Computed values

With HSE06 + spin-orbit coupling, we obtain for n-type carriers in monoclinic NaSbS$_{2}$ (space group C2/c) a thermoelectric power at 300 K and a carrier density of 1e+18 cm⁻³ of -544 uV/K, a thermoelectric power at 300 K and a carrier density of 1e+19 cm⁻³ of -353 uV/K, a thermoelectric power at 300 K and a carrier density of 1e+20 cm⁻³ of -186 uV/K and a thermoelectric power at 300 K and a carrier density of 1e+21 cm⁻³ of -52 uV/K.

Calculations on n-type carriers in cubic HfV$_{2}$O$_{7}$ (space group Pa$\bar{3}$) with HSE06 + spin-orbit coupling yield a thermoelectric power at 300 K and a carrier density of 1e+18 cm⁻³ of -579 uV/K, a thermoelectric power at 300 K and a carrier density of 1e+19 cm⁻³ of -382 uV/K, a thermoelectric power at 300 K and a carrier density of 1e+20 cm⁻³ of -194 uV/K and a thermoelectric power at 300 K and a carrier density of 1e+21 cm⁻³ of -61 uV/K.

With r²SCAN + spin-orbit coupling, we obtain for free holes in Al$_{2}$GeO$_{4}$F$_{2}$ (space group Pnma) a thermoelectric power at 300 K and a carrier density of 1e+18 cm⁻³ of 624 uV/K, a thermoelectric power at 300 K and a carrier density of 1e+19 cm⁻³ of 427 uV/K, a thermoelectric power at 300 K and a carrier density of 1e+20 cm⁻³ of 235 uV/K and a thermoelectric power at 300 K and a carrier density of 1e+21 cm⁻³ of 82 uV/K.

With r²SCAN + spin-orbit coupling, we obtain for n-type carriers in AgInSnS$_{4}$ (space group Imma) (remark: The undoped crystal's own electrons and holes change the coefficient by 10 μV/K or more up to 10¹⁸ per cm³ at 900 K, and the second set's often at heavier doping and lower temperature too. Those values hang on the gap, and on giving electrons and holes the same relaxation time. r2SCAN usually makes a gap too narrow. HSE06 gives these bands a gap of 1.45 eV) a thermoelectric power at 300 K and a carrier density of 1e+18 cm⁻³ of -272 uV/K, a thermoelectric power at 300 K and a carrier density of 1e+19 cm⁻³ of -109 uV/K and a thermoelectric power at 300 K and a carrier density of 1e+20 cm⁻³ of -47 uV/K.

With HSE06 + spin-orbit coupling, we obtain for n-type carriers in SrCaTe$_{2}$ (space group R$\bar{3}$m) a thermoelectric power at 300 K and a carrier density of 1e+18 cm⁻³ of -478 uV/K, a thermoelectric power at 300 K and a carrier density of 1e+19 cm⁻³ of -283 uV/K, a thermoelectric power at 300 K and a carrier density of 1e+20 cm⁻³ of -112 uV/K and a thermoelectric power at 300 K and a carrier density of 1e+21 cm⁻³ of -27 uV/K.

With HSE06 + spin-orbit coupling, we obtain for n-type carriers in willemite (Zn$_{2}$SiO$_{4}$) a thermoelectric power at 300 K and a carrier density of 1e+18 cm⁻³ of -375 uV/K, a thermoelectric power at 300 K and a carrier density of 1e+19 cm⁻³ of -187 uV/K and a thermoelectric power at 300 K and a carrier density of 1e+20 cm⁻³ of -56 uV/K.

Calculations on electrons in Sr2Cu2ZnO2S2 (space group I4/mmm) with r²SCAN + spin-orbit coupling yield a thermoelectric power at 300 K and a carrier density of 1e+18 cm⁻³ of -307 uV/K, a thermoelectric power at 300 K and a carrier density of 1e+19 cm⁻³ of -131 uV/K and a thermoelectric power at 300 K and a carrier density of 1e+20 cm⁻³ of -35 uV/K.

Calculations on free holes in Na$_{3}$AgS$_{2}$ (space group Ibam) with r²SCAN + spin-orbit coupling yield a thermoelectric power at 300 K and a carrier density of 1e+18 cm⁻³ of 636 uV/K, a thermoelectric power at 300 K and a carrier density of 1e+19 cm⁻³ of 439 uV/K, a thermoelectric power at 300 K and a carrier density of 1e+20 cm⁻³ of 248 uV/K and a thermoelectric power at 300 K and a carrier density of 1e+21 cm⁻³ of 94 uV/K.